Simulation summary

* AlN, B–N defect pair (B_Al–Nᵢ), charge +2, spin 1/2, about Cs symmetry, nucleus: N with 1 B at 1.47 Å and 3 Al at 1.91 to 2.05 Å, 2.38 Å from the atom with the most spin, mean of 2 alike: r2SCAN on HSE06 geometries (remark: in a test radical the isotropic part was over 25% off the all-electron value) ¹⁴N Fermi contact hyperfine constant 6.26 MHz, axial part b of the ¹⁴N hyperfine interaction (A∥ = a_iso + 2b) 1.90 MHz